Simulation summary

r²SCAN run on RhPd6Cu [P4/mmm, No. 123] finished: ħω_p = 4.93 eV, square root of the mean-square Fermi velocity = 3.87 ×10⁵ m/s, ρ_0 × λ = 10.0 ×10⁻¹⁶ Ω m², lowest Drude plasma frequency = 4.14 eV, ω_p,max = 5.28 eV, resistivity–mean free path product along the best axis = 8.71 ×10⁻¹⁶ Ω m²